1. ordered Sn0.5Si0.5C (P-6m2, hexagonal): DFT-LDA volume 17 Å^3/atom
2. HfGeTi2O8 (Pmm2, orthorhombic), cell parameters taken from HfZrTi2O8: B3LYP+D3(BJ) computed lowest direct bandgap 2.988 eV
3. titanium cobalt germanide (TiCoGe) (P-62m, hexagonal), biaxial ε_∥ = -0.75%, (0001) plane: MACE-MPA-0 (machine-learned potential) E(ε) − E(0) 0.967 meV/atom, mean biaxial stress (tension positive) -1.524 GPa
4. ordered Rb3OCl0.5I0.5 (P4/mmm, tetragonal): MACE-MPA-0 (machine-learned potential) Hill shear modulus 11.39 GPa, E_Hill 28.57 GPa, elastic tensor component C11 36.77 GPa, elastic tensor component C12 10.57 GPa, elastic tensor component C13 10.17 GPa, elastic tensor component C33 38.95 GPa